We ran r²SCAN on LiSiS$_{2}$ (P2/m) and found that its average QTAIM charge of Li is 0.90 e, its average QTAIM charge of Si is 1.98 e and its average QTAIM charge of S is -1.44 e.
We ran r²SCAN on Zr$_{3}$Ge$_{2}$ (P4/mbm) and found that its ε$_{2}$ at 3 eV excluding the intraband (Drude) term is 14 and its ε$_{2}$ at 5 eV excluding the intraband (Drude) term is 12.
We ran r²SCAN on monoclinic RbLa(SO₄)₂ (P2/c) and found that its number of electrons in occupied 3p states per S atom is 1.2, its normalized first moment of the occupied S 3p projected density of states about the VBM is -5.78 eV, its number of electrons in occupied 2p states per O atom is 4.8 and its normalized first moment of the occupied O 2p projected density of states about the VBM is -2.49 eV.
When AlMo$_{2}$V (P4$_{2}$/mmc) is calculated with r²SCAN, the average QTAIM charge of V is 0.51 e, the average QTAIM charge of Mo is -0.65 e and the average QTAIM charge of Al is 0.79 e.
We ran r²SCAN on In$_{5}$Ag$_{4}$Sr$_{2}$ (Fmmm) and found that its ρλ figure of merit along the worst transport axis is 21.7 ×10⁻¹⁶ Ω m².
We ran r²SCAN on Cu$_{5}$MgY$_{4}$ (P4/mmm) and found that its hyperbolic window width is 0.00 eV and its average interband dielectric loss factor ε″ over the 800–2500 nm band is 33.
We ran r²SCAN on In$_{2}$MgGeN$_{4}$ (I$\bar{4}$2m) and found that its number of electrons in occupied 4p states per Ge atom is 1.3, its normalized first moment of the occupied Ge 4p projected density of states about the VBM is -3.75 eV, its number of electrons in occupied 2p states per N atom is 4.4 and its normalized first moment of the occupied N 2p projected density of states about the VBM is -2.20 eV.
When Cd$_{3}$MgS$_{4}$ (P$\bar{4}$3m) is calculated with r2SCAN+rVV10, the B/G is 3.67, the longitudinal sound velocity is 4.51 km/s, the S-wave velocity V$_{S}$ is 2.02 km/s, the mean sound velocity v$_{m}$ is 2.28 km/s, the characteristic Debye temperature Θ is 234 K and the minimum phonon thermal conductivity is 0.57 W m⁻¹ K⁻¹.